compound; space group; case; method; remark; electronic DOS in a window of about ±0.4 eV centered on the Fermi energy [states/eV per atom]
Al₅Mo; No. 15; substitutional Si impurity at the Mo site (SiMo), 1 in every 6 substituted; HSE06; -; 0.280
Cu₃GeMg₂; No. 166; substitutional Si impurity at the Ge site (SiGe), 1 in every 4 substituted; TM; -; 0.262
Ag₂MgSn; No. 123; substitutional Pb impurity at the Sn site (PbSn), 1 in every 8 substituted; r2SCAN; -; 0.283
CuMg₃S₂Te₂; No. 5; -; r2SCAN; -; 0.431
In3Se2; R-3m; -; HSE06; -; 0.203
FeB-type HfSi; No. 62; neutral Hf vacancy defect (VHf), supercell of 32 atoms; PBEsol; -; 0.362
CGeSi; No. 1; -; HISS; -; 0.096
Co₃Ge₂Sn; No. 191; substitutional In impurity at the Sn site (InSn), 1 in every 6 substituted; optPBE-vdW; -; 0.607
Mg2La3Ga9; C2/m; neutral Mg interstitial, 28-atom cell; PBEsol; -; 0.334
C₆Ca; No. 194; -; TPSS; -; 0.216
Co₂Ni₂RuSi₁₀; No. 139; substitutional Sn impurity at the Si site (SnSi) (next to 2 Co, 2 Ni and 6 Si), 10% Sn doping; r2SCAN; -; 0.294
Br₄OTlW; No. 2; substitutional P impurity at the O site (PO), 1 in every 4 substituted; r2SCAN; -; 0.436
Hf4Zr2C5; R-3m; Nb substituting for Hf (site 1 of 2), 1 in 12; SCAN+rVV10; -; 0.378
Zr6FeBi2; P31m; Sb substituting for Bi, 1 in 6; r2SCAN; doubtful: the cells may differ in a second way, such as a distortion that only some of them made, so their differences needn't come from the stated change; 0.860
Pt5Al; P-62m; neutral Pt vacancy (next to 2 Al and 10 Pt), 36-atom cell; HSE06; -; 0.680
rock-salt ScS; Fm-3m; B substituting for S, 1 in 16; TM; -; 0.504
SnTe₄Zr; No. 74; neutral Sn vacancy defect (VSn), supercell of 24 atoms; r2SCAN; -; 0.580
BaGe₆Ir₄; No. 121; neutral Ge vacancy defect (VGe) (site 1 of 2), supercell of 33 atoms; PBEsol; -; 0.273
Hf₄SSe₉Ta; No. 1; -; r²SCAN+D3(BJ); -; 0.252
LaY2Cu2Al7; C2/m; -; HSE06; -; 0.328
HfN₆TiZr₄; No. 6; substitutional O impurity at the N site (ON) (next to 2 Ti and 4 Zr), 1 in every 12 substituted; vdW-DF2; -; 0.368
Al₂Co₅Nb₄Ni; No. 38; -; HSE06; -; 0.665
NiSb₂; No. 205; neutral Sb vacancy defect (VSb), supercell of 24 atoms; AM05; -; 0.475
CN₃Zr₄; No. 123; -; r²SCAN+D3(BJ); -; 0.285